Simulation summary

Compound, Functional, Remark, "ΔG_ads (harmonic approximation, 200 °C, 10 Pa) [eV]", "ΔG_ads (harmonic approximation, 300 °C, 10 Pa) [eV]", "ΔG_ads (harmonic approximation, 400 °C, 10 Pa) [eV]"
CH3NC(CH3)NCH2 adsorbed on the Ru (10-11) facet, optB88-vdW//rev-vdW-DF2, the same calculation in rev-vdW-DF2 missed its lab check on binding energies, -2.25, -1.95, -1.66
Mo(CO)6 adsorbed on the Mo (110) facet, rev-vdW-DF2, this method missed its lab check on binding energies, -3.25, -2.93, -2.62